r2SCAN+rVV10 gives the reaction Si-H* + TaF5 → Si-TaF4* + HF (ligand exchange on a hydrogen-ended surface) on Si(100)-(2×1), with one H on each dimer atom (1.18 nm² cell) a length of the newly formed Ta–Si bond in the product of 2.59 Å.